DFT results

Compound & Space group & Case & Functional & Remark & E_surf [J/m^2] \\
\hline
La2S3(010) surface & C2/m & 6.3 Å film & HISS & doubtful: it includes the strain energy of another functional's geometry & 0.49 \\
NiMgP(100) surface & P4/nmm & 11.3 Å film & MACE-MPA-0 (machine-learned potential) & - & 0.95 \\
PdCu2Sn2 & P-6m2 & (11-20) surface, 8.8 Å film & r2SCAN+SOC & - & 0.75 \\
Y3Ge2(100) surface & P4/mbm & 3.8 Å film & SevenNet-l3i5 (machine-learned potential) & - & 1.19 \\
TaSc8(001) surface & I4/mmm & 9.0 Å film & SOGGA & doubtful: it includes the strain energy of another functional's geometry & 1.31 \\
SnInSb(11-20) surface & P3m1 & 10.7 Å film & r2SCAN+SOC & doubtful: it includes the strain energy of another functional's geometry & 0.40 \\
NiFeTi4(100) surface & Cmmm & 8.4 Å film & hybrid DFT (HSE06) & doubtful: it includes the strain energy of another functional's geometry & 2.11 \\
GaCoGe(001) surface & P4/nmm & 10.9 Å film & DFT (PBEsol) & - & 1.47 \\